Simulation summary

compound	space group	functional	result
SrPd(PO4)2	C2/c	DFT-r2SCAN	rms displacement of Sr along the a axis at 298 K 0.091 Å; root-mean-square displacement of strontium atoms along b at 298 K 0.098 Å; rms vibrational amplitude of strontium in the c direction at 298 K 0.100 Å; rms displacement of Pd along the a axis at 298 K 0.067 Å; root-mean-square displacement of palladium atoms along b at 298 K 0.056 Å; rms vibrational amplitude of palladium in the c direction at 298 K 0.065 Å
Bi2 I1 O4 Pr1	No. 123	DFT-r2SCAN	rms vibrational amplitude of iodine in the c direction at 298 K 0.132 Å; rms displacement of I perpendicular to c at 298 K 0.116 Å
Al1 Ca1 F1 O4 Si1	No. 15	DFT-r2SCAN	rms displacement of F along the a axis at 298 K 0.094 Å; root-mean-square displacement of fluorine atoms along b at 298 K 0.069 Å; rms vibrational amplitude of fluorine in the c direction at 298 K 0.060 Å
Cl9 Cs3 Tl2	No. 167	r2SCAN+rVV10	rms vibrational amplitude of cesium in the c direction at 298 K 0.173 Å; rms displacement of Cs perpendicular to c at 298 K 0.163 Å; rms vibrational amplitude of thallium in the c direction at 298 K 0.144 Å; rms displacement of Tl perpendicular to c at 298 K 0.138 Å; rms vibrational amplitude of chlorine in the c direction at 298 K 0.170 Å; rms displacement of Cl perpendicular to c at 298 K 0.161 Å